Task: estimate the rVV10 result for NaAlP$_{2}$Se$_{4}$S$_{2}$ [P1].
Answer: calculated bandgap 1.7 eV

Q: What does PET-OMat-S (machine-learned potential) give for ordered Sn$_{0.2}$Ge$_{0.8}$ [Imma]?
A: The elastic-constant Debye temperature T$_{D}$ is 279.4 K.